Simulation summary

We ran DFT (r2SCAN) on a H–Sc defect pair (H_i–Sc_Mg) in magnesium oxide (MgO) (defect charge of 0) and found that its ⟨q_Bader⟩ over 3 O atoms at 1.9 Å from the defect centre is -1.59 e, its ⟨q_Bader⟩ over 3 Mg atoms at 2.3 Å from the defect centre is 1.67 e, its ⟨q_Bader⟩ over 3 O atoms at 2.8 Å from the defect centre is -1.62 e, its Bader atomic charge at a single O site (distance to defect centre: 2.9 Å) is -1.64 e, its ⟨q_Bader⟩ over 4 Mg atoms at 3.2 Å from the defect centre is 1.66 e and its Bader atomic charge at a single Mg site (distance to defect centre: 4.3 Å) is 1.67 e.
When an added oxygen atom in amorphous W50Si20N30 (most stable site in one supercell, with W atoms at 1.94, 1.96 and 2.01 Å) is calculated with DFT (r2SCAN) (remark: a learned potential made the glass), the Bader charge on O is -1.14 e, the estimated oxygen partial volume v_O is 5.6 Å^3 and the displacement of the most displaced host atom (N) is 0.63 Å.
We ran DFT (r2SCAN) on an O atom (bonded to 1 Si at 1.68 Å and 2 Hf at 2.15 to 2.31 Å; bonded to the added Si; 2.1 Å into the monoclinic HfO2(010) from the electrode's outer plane) at Si on Ti's site (0.5 Å outside the electrode's outer plane) in a stack of monoclinic HfO2(010) sandwiched between TiN(001) electrodes (remark: one small model of the interface; the stack has a lower, rebuilt form) and found that its O Bader charge (ground state) is -1.54 e and its number of electrons gained by the core-ionized atom in bands within ~1 eV of E_F is 0.00.
When a surface O atom (bonded to 3 Zr, and to Hf of the adsorbate; 1.0 Å below the adsorbate-free surface's top heavy atom) beside the adsorbed product of the step O-Hf(NEtMe)3* + H2O → O-Hf(NEtMe)2(OH)* + HNEtMe (earlier: Hf(NEtMe)4 binds at O-H and loses NEtMe as HNEtMe) on hydroxylated m-ZrO2(-111) slab with 4.5 bridge-bonded OH per nm² of surface (coverage 0.75 × 10¹⁴ cm⁻²) is calculated with r²SCAN on r²SCAN+rVV10 geometries (remark: the product may have lower forms), the O Bader charge (ground state) is -1.36 e and the Bader charge on O in the core-hole state, including the charge of the hole is -0.84 e.
We ran DFT (r2SCAN) on a S–F defect pair (S_O–F_O) in monoclinic hafnium oxide in P2_1/c (charge state -1, at the O site coordinated by 3 Hf at 2.04–2.14 Å) and found that its Bader atomic charge at a single O site (distance to defect centre: 3.2 Å) is -1.33 e, its ⟨q_Bader⟩ over 2 Hf atoms at 3.2 Å from the defect centre is 2.63 e, its Bader atomic charge at a single O site (distance to defect centre: 3.3 Å) is -1.28 e, its Bader atomic charge at a single O site (distance to defect centre: 3.4 Å) is -1.36 e, its Bader atomic charge at a single O site (distance to defect centre: 3.7 Å) is -1.30 e and its ⟨q_Bader⟩ over 2 O atoms at 4.0 Å from the defect centre is -1.29 e.
When a vacancy–F defect pair (V_O–F_O) in zircon (ZrSiO4) (defect charge of +1) is calculated with DFT (r2SCAN), the Bader atomic charge at a single O site (distance to defect centre: 5.0 Å) is -1.46 e.
When an O atom (bonded to 2 Mo at 1.97 to 2.08 Å and 1 La at 2.21 Å; bonded to the added La; 1.3 Å outside the electrode's outer plane) at La on Mo's site (1.6 Å into the amorphous SiO2 from the electrode's outer plane) in a stack of Mo(110)/a-SiO2/Mo(110) stack with 1.8 extra O atoms per nm² is calculated with DFT (r2SCAN) (remark: one small model of the interface; the stack has a lower, rebuilt form; includes a wider rearrangement of the stack; atoms move off their sites), the O Bader charge (ground state) is -1.20 e.
When an O atom (in C13H17HfO; bonded to C and Hf) of reacted Hf(MeCp)2Me(OMe) (split into C13H17ClHfO (with Cl from the slab, with no bond to the surface) and CH3 (on Si)) on dimerized Si(100) (2×1) with a monolayer of Cl, one on each dimer atom (coverage 0.42 × 10¹⁴ cm⁻²) is calculated with r²SCAN on r²SCAN+rVV10 geometries (remark: other products may be lower), the O Bader charge (ground state) is -1.19 e, the Bader charge on O in the core-hole state, including the charge of the hole is -0.70 e and the adsorbate Bader electron gain in the core-hole state (overstates charge transfer) is 0.11.
When an O atom (bonded to C and Al; accepting an H bond from O; one of 2 alike) of intact adsorbed Al(OEt)3 on α-cristobalite SiO2 (101) with silanol number α_OH = 4.9 nm⁻² (single silanols) (coverage 0.61 × 10¹⁴ cm⁻²) is calculated with r²SCAN on r²SCAN+rVV10 geometries, the O Bader charge (ground state) is -1.37 e, the Bader charge on O in the core-hole state, including the charge of the hole is -0.76 e, the adsorbate Bader electron gain in the core-hole state (overstates charge transfer) is 0.09 and the range (max − min) of O 1s shifts over like atoms in the initial-state approximation is 0.20 eV.
When an O atom (in Cl3OW; bonded to W, and to Mo of the surface) of reacted WOCl4 (split into Cl3OW (on Mo) and Cl (on Mo)) on clean (110) surface of molybdenum (coverage 0.89 × 10¹⁴ cm⁻²) is calculated with r²SCAN on r²SCAN+rVV10 geometries (remark: other products may be lower), the O Bader charge (ground state) is -1.01 e, the Bader charge on O in the core-hole state, including the charge of the hole is -0.70 e and the adsorbate Bader electron gain in the core-hole state (overstates charge transfer) is 0.87.
When a surface O atom (bonded to 3 Zn, and to Hf of the adsorbate; 0.2 Å below the adsorbate-free surface's top heavy atom; one of 2 alike) beside intact adsorbed HfCl4 on wurtzite (B4) ZnO with a bare (10-10) surface (coverage 0.75 × 10¹⁴ cm⁻²) is calculated with r²SCAN on r²SCAN+rVV10 geometries, the O Bader charge (ground state) is -1.26 e and the Bader charge on O in the core-hole state, including the charge of the hole is -0.80 e.
We ran r²SCAN on r²SCAN+rVV10 geometries on a surface O atom (bonded to Ga, and to Cl of the adsorbate; 0.3 Å above the adsorbate-free surface's top heavy atom) beside reacted Cl2 (split into Cl (on O) and Cl (on Ga)) on beta-Ga2O3 (010) (clean surface) (coverage 0.73 × 10¹⁴ cm⁻²) (remark: the surface is metastable, as it has a lower form; other products may be lower) and found that its O Bader charge (ground state) is -0.85 e.
We ran DFT (r2SCAN) on a H–K defect pair (H_i–K_Sn) in alpha-tin monoxide in P4/nmm (charge 0, atom: O with 1 H at 0.98 Å, 3 Sn at 2.28 to 2.39 Å and 1 K at 2.79 Å, 1.0 Å from the defect) and found that its net Bader charge on O in the ground state is -1.32 e and its Δq_Bader(O) relative to the pristine bulk is 0.00 e.
When an O atom (in CO; bonded to C, and to 2 Ta of the surface) of the adsorbed product of the step Mo(CO)6 → Mo(CO)5* + CO* on bare Ta(110) (coverage 0.81 per nm²) is calculated with r²SCAN on r²SCAN+rVV10 geometries (remark: the product may have lower forms), the O Bader charge (ground state) is -1.19 e, the Bader charge on O in the core-hole state, including the charge of the hole is -0.77 e and the adsorbate Bader electron gain in the core-hole state (overstates charge transfer) is 0.78.
When an O atom (in a molecule with no bond to the surface; bonded to C; accepting an H bond from N) of intact adsorbed EtCOOH on NH2- and NH-covered beta-phase Si3N4(0001) (6.0 and 6.0 per nm², respectively) (coverage 0.67 × 10¹⁴ cm⁻²) is calculated with r²SCAN on r²SCAN+rVV10 geometries, the O Bader charge (ground state) is -1.24 e, the Bader charge on O in the core-hole state, including the charge of the hole is -0.69 e and the adsorbate Bader electron gain in the core-hole state (overstates charge transfer) is 0.11.
We ran r²SCAN on r²SCAN+rVV10 geometries on a surface O atom (bonded to H and Si, and to In of the adsorbate; donating an H bond to N; 1.0 Å below the adsorbate-free surface's top heavy atom) beside intact adsorbed InMe3 on amorphous Si2N2O with 1.7 NH2, 3.4 OH and 3.4 NH per nm² (coverage 0.85 per nm²) (remark: one small patch, and a learned potential made the glass; the surface is metastable, as it has a lower form) and found that its O Bader charge (ground state) is -1.48 e and its Bader charge on O in the core-hole state, including the charge of the hole is -0.91 e.
When N on O's site next to Si on Hf's site in HfZrO4 in Pc (polar orthorhombic phase, Hf and Zr in alternate (001) planes, charge +3, on the O site with 2 Hf at 2.04 to 2.13 Å and 1 Zr at 2.17 Å) is calculated with DFT (r2SCAN), the Bader atomic charge at a single O site (distance to defect centre: 2.9 Å) is -1.31 e, the Bader atomic charge at a single O site (distance to defect centre: 3.2 Å) is -1.32 e, the Bader atomic charge at a single Zr site (distance to defect centre: 3.3 Å) is 2.65 e, the Bader atomic charge at a single Hf site (distance to defect centre: 3.3 Å) is 2.63 e, the Bader atomic charge at a single O site (distance to defect centre: 3.5 Å) is -1.34 e and the Bader atomic charge at a single Zr site (distance to defect centre: 3.5 Å) is 2.69 e.
We ran r²SCAN on r²SCAN+rVV10 geometries on a surface O atom (bonded to 2 Ir, and to Ru of the adsorbate; 0.4 Å above the adsorbate-free surface's top heavy atom) beside the adsorbed product of the step Ru(EtCp)2 → Ru(EtCp)* + EtCp* on Ir(111), with a quarter layer of O in fcc hollows (2×2) (coverage 0.98 per nm²) (remark: the product may have lower forms) and found that its O Bader charge (ground state) is -0.83 e and its Bader charge on O in the core-hole state, including the charge of the hole is -0.65 e.
We ran r²SCAN on r²SCAN+rVV10 geometries on an O atom (bonded to H and C, and to Co of the surface) of intact adsorbed CF3COOH on clean (0001) surface of cobalt (coverage 1.19 × 10¹⁴ cm⁻²) and found that its O Bader charge (ground state) is -1.19 e, its Bader charge on O in the core-hole state, including the charge of the hole is -0.76 e and its adsorbate Bader electron gain in the core-hole state (overstates charge transfer) is 0.58.
When a surface O atom (bonded to H and Al, and to Hf of the adsorbate; level with the adsorbate-free surface's top heavy atom) beside intact adsorbed Hf(OiPr)4 on OH-terminated amorphous Al2O3 (7.2 OH nm⁻²) (coverage 0.45 × 10¹⁴ cm⁻²) is calculated with r²SCAN on r²SCAN+rVV10 geometries (remark: one small patch, and a learned potential made the glass; the surface is metastable, as it has a lower form), the O Bader charge (ground state) is -1.47 e and the Bader charge on O in the core-hole state, including the charge of the hole is -0.86 e.
When a surface O atom (bonded to H and Al; accepting an H bond from N, donating an H bond to O; level with the adsorbate-free surface's top heavy atom) beside reacted HNMe2 (turned into C2H8N (with H from the slab, with no bond to the surface)) on AlN(0001), with OH on three in four of the top Al atoms and H2O on the rest (coverage 1.00 per nm²) is calculated with r²SCAN on r²SCAN+rVV10 geometries (remark: the slab has an unscreened polarization field; the surface is metastable, as it has a lower form; other products may be lower), the O Bader charge (ground state) is -1.48 e and the Bader charge on O in the core-hole state, including the charge of the hole is -0.88 e.
We ran r²SCAN on r²SCAN+rVV10 geometries on an O atom (in Cl2HHfO; bonded to H and Hf, and to Ga of the surface; donating an H bond to O) of the adsorbed product of the step O-HfCl3* + H2O → O-HfCl2(OH)* + HCl (earlier: HfCl4 binds at O-H and loses Cl as HCl) on OH-terminated amorphous InGaZnO4 (6.9 OH nm⁻²) (coverage 0.86 × 10¹⁴ cm⁻²) (remark: one small patch, and a learned potential made the glass; the surface is metastable, as it has a lower form; the product may have lower forms) and found that its O Bader charge (ground state) is -1.33 e, its Bader charge on O in the core-hole state, including the charge of the hole is -1.00 e and its adsorbate Bader electron gain in the core-hole state (overstates charge transfer) is 0.29.
When decohesion at a (111) layer of interstitial oxygen atoms in cubic cobalt disilicide (CoSi2) in Fm-3m (fluorite-type structure, 2.05 O per nm² (1 per 4 primitive surface cells), charge-neutral cell, cleaved between atomic planes 1.53 Å apart, Si-terminated on both sides, O on the relaxed surface after cleavage) is calculated with DFT (r2SCAN), the Bader charge on O is -1.36 e, the minimum O-Si distance is 1.607 Å and the z(O) − z(topmost host atom) is 1.00 Å.
We ran r²SCAN on r²SCAN+rVV10 geometries on an O atom (bonded to H and C) of intact adsorbed EtCOOH on Ge(100)-p(2×2) (clean, buckled dimers) (coverage 0.78 × 10¹⁴ cm⁻²) and found that its O Bader charge (ground state) is -1.22 e.